Relaxed structures from a DFT study of interstitial H at the Al core of the 30° Shockley partial in AlSb (F-43m)

They can include metastable forms and reference structures, such as a clean host or a free molecule. Learned potentials proposed many of the starting structures, and made any amorphous part.

The defect in the dipole's cell (Al288HSb288, charge -1), relaxed in r2SCAN:
577
Lattice="23.3494 -21.4254 1.0394 22.1577 21.4254 -0.9375 0 0 17.4789" pbc="T T T"
Sb 13.608 10.242 -0.404
Al 16.149 11.123 -0.265
Al 31.296 11.161 -0.322
Sb 18.725 6.68 -0.217
Sb 26.308 6.677 -0.178
Al 21.252 7.565 -0.178
Al 28.819 7.572 -0.237
Sb 21.229 10.24 -0.19
Sb 28.791 10.24 -0.236
Al 23.754 11.132 -0.182
Sb 16.18 13.808 -0.236
Al 18.72 14.694 -0.153
Al 26.283 14.706 -0.17
Al 26.375 4.006 -0.122
Sb 23.762 13.806 -0.141
Sb 18.785 17.372 -0.059
Sb 26.32 17.379 -0.084
Al 16.515 0.436 0.03
Al 24.006 0.438 0.034
Al 21.325 18.281 -0.028
Sb 14.043 -0.47 0.059
Al 29.262 -3.121 0.249
Al 14.107 -3.144 0.273
Sb 31.908 -7.565 0.419
Sb 34.457 -3.918 0.41
Al 11.683 -6.809 0.503
Al 34.441 -6.629 0.522
Sb 11.67 -4.183 0.507
Sb 9.14 -7.614 0.656
Al 6.676 -3.121 0.799
Al 37.019 -3.109 0.9
Sb 6.76 -0.439 1.011
Al 4.294 0.466 1.06
Sb 44.862 -0.463 1.183
Al 42.377 0.454 1.242
Sb 37.253 -0.437 1.345
Sb 4.611 3.135 1.33
Al 7.188 3.989 1.416
Sb 7.239 6.678 1.503
Al 37.609 4.102 1.603
Sb 37.625 6.756 1.654
Al 9.792 7.535 1.692
Sb 12.427 3.054 1.815
Sb 35.077 3.326 1.799
Al 32.581 7.632 1.809
Sb 32.569 10.288 1.838
Al 12.34 11.16 1.757
Al 14.95 3.986 1.941
Sb 14.905 6.671 1.861
Sb 30.089 6.692 1.941
Sb 17.427 10.242 1.933
Al 30.139 4.022 1.995
Sb 22.523 6.675 2.015
Al 17.438 7.561 1.954
Al 25.041 7.565 2.007
Sb 25.012 10.236 1.999
Al 19.959 11.128 1.992
Al 27.53 11.128 1.958
Sb 19.978 13.806 2.033
Sb 27.526 13.795 1.998
Sb 32.711 -0.474 2.121
Sb 20.073 3.115 2.059
Sb 27.643 3.112 2.068
Al 22.59 4.002 2.076
Al 22.508 14.701 2.054
Sb 22.561 17.376 2.147
Al 25.089 18.288 2.124
Sb 10.366 -0.654 2.174
Sb 25.302 -0.457 2.219
Al 12.751 0.407 2.221
Al 20.24 0.444 2.221
Al 27.806 0.442 2.18
Al 35.031 0.734 2.208
Sb 17.744 -0.451 2.251
Sb 20.395 -18.293 2.397
Al 22.921 -17.388 2.365
Sb 22.991 -14.712 2.444
Al 22.99 -6.686 2.446
Sb 22.928 -4.013 2.37
Al 17.867 -3.123 2.386
Al 25.446 -3.128 2.378
Al 17.982 -13.793 2.503
Al 25.523 -13.823 2.457
Sb 17.979 -11.127 2.53
Sb 25.546 -11.144 2.483
Al 28.08 -10.264 2.534
Al 20.497 -10.242 2.482
Sb 20.471 -7.571 2.461
Sb 28.071 -7.583 2.5
Al 15.42 -6.695 2.533
Sb 15.369 -4.026 2.464
Sb 30.559 -4.016 2.479
Al 33.091 -3.108 2.534
Al 30.604 -6.697 2.58
Sb 33.163 -11.187 2.685
Al 12.94 -10.283 2.665
Sb 12.928 -7.632 2.692
Sb 35.712 -7.563 2.74
Al 10.401 -3.229 2.67
Al 7.88 -6.734 2.859
Sb 7.891 -4.08 2.939
Al 38.262 -6.715 2.98
Sb 38.321 -4.03 3.071
Al 40.885 -3.149 3.174
Sb 3.061 -0.455 3.237
Al 8.182 0.421 3.178
Al 0.578 0.458 3.301
Sb 41.124 -0.473 3.409
Al 38.647 0.439 3.511
Sb 8.489 3.079 3.6
Sb 38.803 3.125 3.752
H 35.069 0.746 3.926
Al 11.07 3.902 3.934
Sb 11.07 6.612 3.907
Al 36.371 7.624 3.861
Al 33.835 4.184 4.006
Sb 33.832 6.82 3.999
Al 13.603 7.544 4.022
Sb 13.609 10.243 3.968
Al 31.307 11.155 4.044
Al 28.824 7.581 4.132
Sb 28.796 10.248 4.132
Al 16.148 11.13 4.106
Sb 16.173 13.816 4.14
Sb 16.258 3.106 4.164
Sb 31.4 3.127 4.178
Al 18.782 3.999 4.225
Al 26.374 4.006 4.247
Sb 18.722 6.676 4.154
Sb 26.313 6.678 4.19
Al 21.249 7.562 4.192
Sb 21.229 10.238 4.179
Al 23.754 11.131 4.188
Sb 23.766 13.806 4.228
Al 18.715 14.697 4.22
Al 26.289 14.706 4.199
Al 31.506 0.446 4.324
Sb 23.868 3.111 4.271
Sb 18.772 17.375 4.321
Sb 26.333 17.38 4.283
Al 21.313 18.282 4.346
Sb 21.528 -0.452 4.407
Sb 29.024 -0.462 4.409
Al 16.448 0.436 4.414
Al 24.029 0.44 4.391
Sb 24.161 -18.289 4.543
Al 21.651 -3.123 4.543
Sb 13.952 -0.472 4.468
Al 19.158 -17.388 4.6
Al 26.706 -17.391 4.56
Sb 26.781 -14.711 4.644
Al 21.738 -13.818 4.637
Sb 24.259 -7.578 4.64
Al 19.204 -6.685 4.646
Sb 19.143 -4.015 4.573
Sb 26.729 -4.022 4.587
Al 14.097 -3.141 4.647
Al 29.253 -3.128 4.631
Sb 19.216 -14.711 4.674
Al 29.326 -13.836 4.716
Sb 21.752 -11.141 4.665
Sb 29.357 -11.149 4.732
Al 24.278 -10.254 4.665
Al 16.719 -10.243 4.725
Sb 16.693 -7.577 4.709
Al 26.787 -6.698 4.671
Sb 14.211 -11.15 4.827
Al 31.899 -10.266 4.847
Sb 31.911 -7.566 4.791
Sb 34.475 -3.922 4.787
Al 11.654 -6.721 4.875
Al 34.447 -6.635 4.893
Sb 11.615 -4.06 4.88
Sb 9.14 -7.612 5.023
Al 6.7 -3.14 5.164
Al 37.056 -3.133 5.263
Sb 6.861 -0.461 5.334
Al 4.374 0.456 5.408
Sb 44.813 -0.46 5.569
Al 42.32 0.453 5.643
Al 35.119 0.728 5.641
Sb 37.436 -0.491 5.714
Sb 4.625 3.13 5.694
Al 7.197 3.991 5.774
Sb 7.244 6.679 5.866
Al 37.627 4.105 5.965
Sb 37.632 6.757 6.027
Al 9.795 7.534 6.061
Al 12.34 11.161 6.129
Sb 12.406 3.051 6.186
Sb 35.111 3.306 6.153
Sb 14.9 6.663 6.233
Al 32.575 7.642 6.212
Sb 32.566 10.295 6.22
Al 14.94 3.975 6.316
Sb 30.083 6.696 6.312
Al 17.434 7.556 6.324
Sb 17.426 10.237 6.3
Al 27.53 11.126 6.329
Sb 20.078 3.115 6.427
Sb 27.634 3.113 6.439
Al 22.593 4.002 6.446
Al 30.128 4.026 6.355
Sb 22.525 6.675 6.383
Al 25.043 7.564 6.375
Sb 25.013 10.235 6.368
Al 19.959 11.124 6.361
Sb 19.981 13.802 6.399
Sb 27.524 13.793 6.371
Al 22.51 14.7 6.421
Sb 32.882 -0.426 6.494
Sb 22.566 17.375 6.51
Al 25.094 18.289 6.487
Sb 17.763 -0.454 6.591
Sb 25.273 -0.461 6.601
Al 12.642 0.403 6.633
Al 20.255 0.445 6.574
Al 27.766 0.442 6.579
Al 22.912 -17.389 6.738
Sb 22.923 -4.015 6.743
Al 17.87 -3.124 6.748
Sb 20.382 -18.294 6.774
Sb 22.988 -14.712 6.816
Al 25.519 -13.819 6.829
Sb 20.469 -7.571 6.834
Al 22.987 -6.687 6.818
Sb 15.373 -4.03 6.827
Sb 30.579 -3.997 6.849
Al 25.44 -3.13 6.751
Al 17.986 -13.79 6.874
Sb 17.98 -11.125 6.903
Sb 25.547 -11.14 6.853
Al 28.083 -10.259 6.905
Al 20.497 -10.242 6.854
Sb 28.078 -7.576 6.87
Al 15.424 -6.698 6.898
Al 33.117 -3.085 6.907
Al 12.939 -10.283 7.021
Sb 12.929 -7.632 7.023
Al 30.613 -6.684 6.95
Sb 33.164 -11.189 7.056
Sb 35.709 -7.563 7.116
Al 10.392 -3.235 7.13
Al 7.878 -6.739 7.231
Sb 7.881 -4.085 7.327
Al 38.257 -6.709 7.361
Sb 38.304 -4.024 7.473
Al 40.866 -3.139 7.555
Sb 10.418 -0.645 7.567
Sb 3.089 -0.452 7.571
Al 8.047 0.445 7.582
Al 0.605 0.458 7.642
Sb 41.049 -0.46 7.821
Al 38.558 0.481 7.975
Sb 8.465 3.091 7.973
Sb 38.786 3.153 8.143
Al 36.366 7.622 8.234
Al 11.061 3.894 8.311
Sb 11.065 6.606 8.28
Sb 13.609 10.241 8.337
Al 33.842 4.09 8.384
Sb 33.848 6.751 8.363
Al 13.599 7.541 8.392
Al 31.296 11.161 8.416
Sb 16.267 3.104 8.532
Sb 31.377 3.143 8.541
Sb 18.725 6.68 8.523
Al 28.819 7.571 8.508
Sb 21.229 10.24 8.549
Sb 28.791 10.24 8.504
Al 16.149 11.123 8.475
Sb 16.18 13.807 8.506
Sb 23.868 3.109 8.644
Al 18.786 4.004 8.592
Al 26.375 4.006 8.623
Sb 26.308 6.677 8.562
Al 21.252 7.564 8.562
Al 23.754 11.131 8.558
Sb 23.762 13.806 8.599
Al 18.72 14.694 8.585
Al 26.283 14.706 8.569
Al 31.569 0.484 8.656
Sb 18.785 17.371 8.68
Sb 26.32 17.379 8.655
Al 21.325 18.281 8.71
Sb 14.044 -0.47 8.798
Sb 21.505 -0.452 8.784
Sb 29.077 -0.454 8.75
Al 16.515 0.436 8.769
Al 24.006 0.438 8.772
Sb 24.168 -18.289 8.907
Al 26.712 -17.392 8.922
Sb 19.135 -4.014 8.944
Al 21.644 -3.123 8.915
Al 19.149 -17.385 8.979
Sb 19.214 -14.709 9.048
Sb 26.783 -14.713 9.009
Al 21.736 -13.817 9.009
Sb 21.754 -11.141 9.035
Al 24.279 -10.253 9.035
Sb 24.263 -7.577 9.009
Al 19.197 -6.685 9.017
Al 26.79 -6.694 9.039
Sb 26.735 -4.017 8.954
Al 14.107 -3.144 9.013
Al 29.26 -3.122 8.998
Al 29.33 -13.842 9.084
Sb 29.358 -11.153 9.101
Al 16.712 -10.246 9.097
Sb 16.685 -7.579 9.081
Sb 14.199 -11.144 9.197
Al 31.897 -10.265 9.216
Sb 31.908 -7.566 9.162
Al 11.683 -6.809 9.242
Sb 11.67 -4.183 9.246
Sb 34.463 -3.918 9.168
Al 34.44 -6.627 9.266
Sb 9.14 -7.614 9.393
Al 6.676 -3.121 9.538
Al 37.025 -3.069 9.652
Sb 6.76 -0.439 9.75
Al 4.294 0.466 9.798
Sb 44.864 -0.463 9.918
Al 42.379 0.452 9.981
Sb 37.184 -0.406 10.104
Sb 4.611 3.135 10.069
Al 7.188 3.989 10.155
Sb 7.239 6.678 10.242
Al 37.577 4.091 10.362
Sb 37.622 6.747 10.4
Al 9.792 7.536 10.432
Al 12.34 11.162 10.497
Sb 12.427 3.054 10.555
Sb 35.07 3.266 10.557
Sb 14.905 6.671 10.601
Al 32.578 7.64 10.555
Sb 32.567 10.294 10.577
Al 14.95 3.985 10.681
Sb 30.089 6.689 10.683
Al 17.438 7.56 10.694
Al 25.042 7.565 10.747
Sb 17.427 10.241 10.672
Sb 25.013 10.236 10.739
Al 19.96 11.128 10.732
Al 27.53 11.129 10.698
Sb 27.526 13.795 10.737
Sb 20.074 3.115 10.798
Sb 27.645 3.112 10.81
Al 22.59 4.002 10.816
Al 30.145 4.017 10.753
Sb 22.524 6.675 10.754
Sb 19.978 13.806 10.772
Al 22.508 14.701 10.793
Sb 10.366 -0.654 10.912
Sb 32.738 -0.453 10.869
Al 27.799 0.441 10.927
Sb 22.56 17.376 10.886
Al 25.089 18.288 10.863
Sb 17.745 -0.451 10.99
Sb 25.296 -0.458 10.959
Al 12.751 0.407 10.961
Al 20.241 0.444 10.96
Sb 20.394 -18.294 11.139
Al 22.919 -17.388 11.104
Sb 22.926 -4.014 11.11
Al 17.868 -3.122 11.126
Al 25.444 -3.128 11.118
Sb 22.991 -14.712 11.184
Al 17.976 -13.796 11.247
Al 25.522 -13.823 11.197
Sb 25.545 -11.145 11.223
Al 20.495 -10.244 11.222
Sb 20.47 -7.573 11.201
Sb 28.069 -7.584 11.24
Al 22.989 -6.687 11.186
Sb 15.369 -4.025 11.204
Sb 30.558 -4.014 11.221
Sb 17.978 -11.129 11.271
Al 28.079 -10.264 11.273
Al 15.42 -6.694 11.273
Al 30.601 -6.694 11.321
Al 33.08 -3.081 11.276
Sb 33.163 -11.187 11.425
Al 12.939 -10.281 11.406
Sb 12.927 -7.63 11.431
Al 10.4 -3.229 11.409
Al 35.049 0.725 11.357
Sb 35.713 -7.562 11.481
Al 7.88 -6.734 11.598
Al 38.262 -6.707 11.719
Sb 7.89 -4.08 11.678
Sb 38.322 -4.025 11.81
Al 40.885 -3.146 11.913
Al 8.181 0.421 11.917
Sb 3.062 -0.455 11.975
Al 0.579 0.458 12.038
Sb 41.137 -0.475 12.145
Al 38.647 0.403 12.243
Sb 8.488 3.079 12.339
Sb 38.8 3.102 12.491
Sb 11.07 6.612 12.647
Al 36.365 7.627 12.601
Al 11.07 3.902 12.673
Al 33.86 4.194 12.749
Sb 33.827 6.829 12.74
Sb 13.61 10.244 12.707
Al 13.603 7.544 12.761
Al 16.148 11.13 12.845
Al 31.306 11.158 12.784
Sb 16.258 3.106 12.903
Sb 31.422 3.114 12.918
Sb 18.723 6.676 12.893
Sb 26.314 6.678 12.93
Al 21.249 7.563 12.932
Al 28.825 7.58 12.872
Sb 21.229 10.239 12.918
Sb 28.796 10.248 12.872
Al 23.754 11.132 12.927
Sb 16.174 13.816 12.876
Al 26.288 14.706 12.938
Sb 23.869 3.111 13.011
Al 18.782 3.999 12.964
Al 26.375 4.005 12.988
Sb 23.766 13.807 12.967
Al 18.715 14.697 12.96
Sb 26.333 17.381 13.023
Sb 21.528 -0.451 13.147
Al 24.028 0.44 13.132
Al 31.512 0.42 13.073
Sb 18.773 17.374 13.06
Al 21.313 18.282 13.085
Sb 13.953 -0.472 13.208
Sb 29.018 -0.46 13.15
Al 16.448 0.436 13.153
Sb 24.162 -18.289 13.281
Al 19.144 -17.393 13.339
Al 26.706 -17.391 13.299
Sb 19.143 -4.015 13.312
Sb 26.726 -4.024 13.326
Al 21.651 -3.122 13.283
Sb 19.215 -14.716 13.413
Sb 26.781 -14.711 13.383
Al 21.735 -13.82 13.376
Sb 21.751 -11.143 13.404
Al 24.276 -10.255 13.404
Sb 16.694 -7.576 13.448
Sb 24.258 -7.58 13.38
Al 19.205 -6.684 13.386
Al 26.785 -6.699 13.41
Al 14.097 -3.14 13.387
Al 29.247 -3.123 13.369
Al 29.326 -13.836 13.456
Sb 29.358 -11.148 13.471
Al 16.719 -10.242 13.465
Sb 31.913 -7.563 13.529
Sb 34.478 -3.911 13.52
Sb 14.212 -11.147 13.567
Al 31.899 -10.263 13.586
Al 11.653 -6.72 13.614
Al 34.445 -6.621 13.629
Sb 11.615 -4.059 13.62
Sb 9.139 -7.609 13.763
Al 6.7 -3.141 13.904
Al 37.06 -3.105 13.995
Al 35.104 0.726 13.975
Sb 6.86 -0.461 14.074
Al 4.372 0.456 14.148
Sb 44.82 -0.46 14.309
Sb 37.413 -0.474 14.447
Al 42.329 0.451 14.376
Sb 4.625 3.13 14.433
Al 7.196 3.991 14.513
Sb 7.244 6.679 14.605
Al 37.603 4.094 14.687
Sb 37.631 6.75 14.76
Al 9.795 7.535 14.8
Sb 12.406 3.051 14.926
Sb 35.114 3.242 14.872
Al 32.573 7.649 14.947
Al 12.34 11.163 14.866
Sb 14.9 6.662 14.972
Sb 17.426 10.238 15.039
Sb 32.565 10.3 14.961
Al 14.94 3.975 15.055
Al 30.137 4.021 15.079
Sb 22.525 6.675 15.123
Sb 30.085 6.693 15.051
Al 17.434 7.556 15.063
Al 25.043 7.564 15.114
Sb 25.013 10.236 15.108
Al 19.959 11.125 15.101
Al 27.53 11.127 15.068
Sb 19.981 13.802 15.139
Sb 27.524 13.793 15.11
Sb 32.954 -0.392 15.216
Sb 20.077 3.115 15.167
Sb 27.639 3.114 15.178
Al 22.593 4.002 15.185
Al 22.51 14.7 15.161
Sb 22.566 17.376 15.25
Al 25.094 18.29 15.228
Sb 17.763 -0.453 15.331
Sb 25.271 -0.46 15.344
Al 20.255 0.445 15.314
Al 27.764 0.442 15.316
Al 12.642 0.402 15.372
Sb 20.384 -18.295 15.509
Al 22.912 -17.389 15.476
Sb 22.922 -4.015 15.483
Al 17.871 -3.124 15.488
Al 25.439 -3.13 15.49
Sb 22.988 -14.712 15.554
Al 17.982 -13.793 15.61
Al 25.52 -13.819 15.567
Sb 17.98 -11.126 15.641
Sb 25.548 -11.14 15.592
Al 28.083 -10.258 15.644
Al 20.496 -10.242 15.593
Sb 20.469 -7.572 15.574
Sb 28.079 -7.575 15.609
Al 15.424 -6.697 15.637
Al 22.987 -6.688 15.557
Sb 15.373 -4.029 15.566
Sb 30.583 -3.992 15.582
Al 33.11 -3.045 15.623
Al 30.614 -6.678 15.686
Sb 33.164 -11.188 15.795
Al 12.938 -10.281 15.759
Sb 12.929 -7.63 15.763
Sb 35.709 -7.56 15.85
Al 10.392 -3.234 15.87
Al 7.878 -6.739 15.972
Al 38.257 -6.708 16.097
Sb 7.881 -4.085 16.067
Sb 38.307 -4.024 16.198
Al 40.868 -3.139 16.292
Sb 10.418 -0.644 16.308
Sb 3.089 -0.452 16.313
Al 8.047 0.445 16.321
Al 0.604 0.458 16.384
Sb 41.062 -0.461 16.557
Al 38.575 0.485 16.663
Sb 8.465 3.091 16.713
Sb 38.79 3.155 16.863
Sb 11.065 6.607 17.019
Al 36.367 7.622 16.962
Al 11.06 3.895 17.05
Al 33.847 4.087 17.063
Sb 33.85 6.749 17.094
Al 13.599 7.542 17.131
Al 31.582 0.48 17.342
Sb 16.267 3.105 17.272
Sb 31.383 3.142 17.275
Al 18.785 4.004 17.332
Sb 23.868 3.11 17.383
Sb 21.505 -0.452 17.525
Sb 29.087 -0.453 17.484
Sb 24.168 -18.289 17.646
Al 19.153 -17.384 17.713
Al 26.712 -17.392 17.662
Sb 26.783 -14.713 17.748
Al 21.737 -13.816 17.747
Sb 24.264 -7.576 17.748
Sb 19.135 -4.014 17.684
Sb 26.737 -4.016 17.692
Al 21.644 -3.123 17.654
Sb 19.215 -14.708 17.783
Al 29.33 -13.841 17.823
Sb 29.358 -11.153 17.84
Sb 21.755 -11.14 17.774
Al 24.28 -10.252 17.774
Al 16.712 -10.246 17.834
Sb 16.685 -7.579 17.82
Al 19.197 -6.685 17.756
Al 26.792 -6.693 17.777
Sb 14.199 -11.144 17.935
Al 31.898 -10.265 17.954
